Computed values

formula & space group & system & method & remark & result \\
\hline
AuCoS2 & P63/mmc & - & HSE & - & lowest zone-center optical phonon frequency (negative if imaginary) 43.72 cm^-1 \\
Be3HgS3Se & R3m & - & r²SCAN & - & atomic volume 17.5 Å^3/atom \\
Hg4O2TeS & Cm & - & r²SCAN & - & density of electronic states g(E) within roughly 0.4 eV on either side of the Fermi level 0.144 states/eV per atom; highest phonon frequency at q = 0 for the cell used in the calculation 472.4 cm^-1 \\
Be3CdSe2Te2 & R3m & - & M06-SX & - & calculated electronic band gap 2.64 eV \\
LaInSe3 & P21/m & - & rev-vdW-DF2 & - & atomic volume 30.0 Å^3/atom \\
GeSi2 & I41/amd & under uniaxial strain of +2% in the [100] direction, other dimensions fixed & PET-OMat-S (machine-learned potential) & - & ΔE vs. the undeformed cell 4.014 meV/atom; σ (uniaxial, tension positive) 2.995 GPa \\
FeIr7 & Fm-3m & - & HSE & not the ground state & bulk modulus B_0 359 GPa \\
Zr3TiSe8 & Cm & - & r²SCAN & - & bulk modulus B_0 59 GPa \\